crystal & space group & functional & energy of mixing from Ba3Mg2As4 and Sr3Mg2As4 in the C2/m structure [meV/atom] \\
\hline
monoclinic As4 Ba1 Mg2 Sr2 & C2/m & r²SCAN+SOC & 21.91 \\